- BaNiInO<sub>4</sub> in Pnma: r²SCAN+U volume 14.2 Å³ per atom
- Fe<sub>3</sub>CrO<sub>6</sub> in Cm: HSE06 hybrid DFT energy of formation -1.88 eV per atom
- CrAg in P4/nmm: r2SCAN meta-GGA largest atomic moment 3.08 μB, magnetisation 0.00 T, size of the spin polarisation at Fermi level 0.00 %
- Zn<sub>3</sub>SnO<sub>5</sub> in Pbcm: r²SCAN+rVV10 net moment 0.00 μB per atom
- SrCd<sub>2</sub>O<sub>3</sub> in Immm: AFQMC on cohesion (against r²SCAN) correction by AFQMC to the cohesive energy -0.03 eV per atom
- NaSrAs in P4/nmm, type: half-Heusler: the RPA on a second structure type (on r²SCAN's orbitals) relative energy of the half-Heusler form by the RPA 7 meV per atom, absolute RPA energy difference from the half-Heusler form 7 meV per atom
- Mn3CoNi2 in C2/m: r2SCAN meta-GGA bulk modulus 140 GPa
- defect chalcopyrite HgAl2Se4 in I-4: r2SCAN meta-GGA net moment 0.00 μB per atom
- (100)-oriented K<sub>3</sub>LiGe<sub>2</sub>Si<sub>2</sub> surface in Pnma: r2SCAN meta-GGA (remark: perhaps lowered by a distortion) surface energy 0.39 J/m²
- LuAlO<sub>2</sub>F<sub>2</sub> in C2/c: r2SCAN meta-GGA bulk modulus 156 GPa
- sodium nickel oxide in Pna2<sub>1</sub>: r²SCAN+U largest altermagnetic splitting 0.18 eV, mean altermagnetic splitting 0.025 eV, lead of the best altermagnetic order over the best other 31.2 meV per magnetic atom
- Ti<sub>2</sub>NbMo in Pmmm: r2SCAN meta-GGA shear modulus 26 GPa, Young's modulus 73 GPa